Compound & Space group & Method & Remark & Highest optical phonon frequency at Γ [cm^-1] \\
\hline
PbSi3C2Ge2 & Cm & MACE-MPA-0 (machine-learned potential) & without LO-TO splitting & 662 \\